With HSE06 on r²SCAN geometries, we obtain for an In atom (bonded to 6 O at 2.04 to 2.53 Å) in amorphous form of InGaZnO4 (defect-free, quenched sample 8) (remark: such values missed their lab check, which had only other elements; a learned potential made the glass) a quadrupole coupling C_Q of ¹¹⁵In of -251 MHz.